Computed values

Q: What does ωB97M-V/SMD//B3LYP-D4 give for the first transition state in the aqueous cleavage of the Zr-O bond of Zr(OH)2F-OZr(OH)3 (a cluster model of ZrO2) by F⁻ (3 further explicit waters, etchant at 1 mol/L, a path on which the metal first binds the new group; at this point: Zr-F forms and H transfer)?
A: The WBI of the Zr–O bond to the leaving group is 0.61, the IAO atomic charge at the Zr centre is 1.80 e, the net atomic charge of the leaving O from IAO population analysis is -0.84 e and the Zr-F Wiberg bond order (forming bond) is 0.07.